According to PBEsol on rescaled r²SCAN geometries, cleavage fracture on (0001) planes in AuSn (space group P63/mmc) (NiAs-type structure, cut between atomic planes 1.40 Å apart, with Sn outermost on one side and Au on the other) (remark: not checked against measurements) has a rigid decohesion energy (sum over both surfaces, no relaxation) of 2.24 J/m^2 and a σ_max of the rigid traction–separation curve (estimated at the r²SCAN peak position) of 13.2 GPa.

At the PBEsol on rescaled r²SCAN geometries level, cleavage fracture on (211) planes in FeAl (iron monoaluminide) (space group Pm-3m) (cut between atomic planes 1.16 Å apart, with Fe and Al outermost on both sides) (remark: not checked against measurements) shows a rigid decohesion energy (sum over both surfaces, no relaxation) of 6.21 J/m^2 and a σ_max of the rigid traction–separation curve (estimated at the r²SCAN peak position) of 37.2 GPa.

According to r²SCAN+rVV10 on r²SCAN geometries, cleavage fracture on (100) planes in TaN (tantalum(III) nitride) (space group Fm-3m) (cut between atomic planes 2.20 Å apart, with Ta and N outermost on both sides) (remark: not checked against measurements; in r2SCAN the structure is unstable, or nearly so, even before it's strained; r2SCAN probably overstates the clean faces' magnetism; the slab has begun to turn into another phase) has a rigid decohesion energy (sum over both surfaces, no relaxation) of 4.45 J/m^2.

At the DFT-r2SCAN level, cleavage fracture on (100) planes in TaP (tantalum monophosphide) (space group I41md) (NbAs-type structure, a cut that shares one atomic plane's atoms between the two sides, with P outermost on one side and Ta and P on the other) (remark: not checked against measurements; r2SCAN probably overstates the clean faces' magnetism) shows a rigid decohesion energy (sum over both surfaces, no relaxation) of 6.33 J/m^2, a maximum traction under rigid separation of 42.5 GPa, a critical opening δc at peak cohesive stress of 0.6 Å and an unrelaxed work of separation per bond broken of 1.50 eV.